Computed values

ordered Ge0.5Si2Sn0.5C2 in Cm, No. 8 was studied in vdW-DF3-opt1, where its density of states within about 0.2 eV of the Fermi level equals 0.082 states/eV per atom.
Within PBEsol, V5CrFe4 in P4/mmm is found to have a density of states within about 0.2 eV of the Fermi level of 1.123 states/eV per atom, a spin polarisation near the Fermi level of 53.65 %, a largest spin moment on one atom of 0.911 μB, a magnetocrystalline anisotropy (positive for an easy axis) of -0.001 meV/atom, a magnetocrystalline anisotropy per volume (positive for an easy axis) of -0.007 MJ/m³ and an orbital moment of the most magnetic element of 0.011 μB.
WVS4 in Cmm2, No. 35 was studied in vdW-DF3-opt1, where its density of states within about 0.2 eV of the Fermi level equals 0.497 states/eV per atom.
Within revTPSS, BaZn2Bi2 in I4/mmm, No. 139 ([110] axis strained uniaxially by +0.5%) is found to have a density of states within about 0.2 eV of the Fermi level of 0.259 states/eV per atom.
Within PBEsol, Sn3Pb in I-42d, No. 122 (remark: doubtful: the k-mesh, or the interpolation on it, may be too coarse) is found to have a density of states within about 0.2 eV of the Fermi level of 0.526 states/eV per atom.
Within r2SCAN, LaPtGe in P63/mmc, No. 194 is found to have a density of states within about 0.2 eV of the Fermi level of 0.910 states/eV per atom.
Within PBEsol, Hf2Al2C3 in C2/m, No. 12 is found to have a density of states within about 0.2 eV of the Fermi level of 0.289 states/eV per atom.
ZnSbAs in P3m1, No. 156 (-4.5% biaxial strain in (0001), no Poisson relaxation) was studied in optPBE-vdW, where its density of states within about 0.2 eV of the Fermi level equals 0.358 states/eV per atom, its mean Fermi velocity equals 9.753 10⁵ m/s, its energy relative to the unstrained cell equals 38.40 meV/atom and its mean in-plane stress, positive in tension equals -6.630 GPa.